Calculated properties

Formula	System	Functional	Remark	Areal density of contacts from the film's Ba to the electrode's Ru [per nm²]	Shortest length of contacts from the film's Ba to the electrode's Ru [Å]	Mean length of contacts from the film's Ba to the electrode's Ru [Å]	Areal density of contacts from the film's Ba to the electrode's Sr [per nm²]	Shortest length of contacts from the film's Ba to the electrode's Sr [Å]	Mean length of contacts from the film's Ba to the electrode's Sr [Å]
tetragonal (P4mm) BaTiO3(001) sandwiched between RuO2-terminated SrRuO3(001) electrodes under short-circuit conditions	17 cation planes thick, ending in BaO, cubic perovskite SrRuO3 strained to fit the film, abrupt single-domain model, with Ca in place of all the outermost cations at its top interface, polarized toward the top interface, at the interface that the polarization points away from	r2SCAN+rVV10	not checked against measurements	25.4	3.45	3.45	6.4	3.96	3.96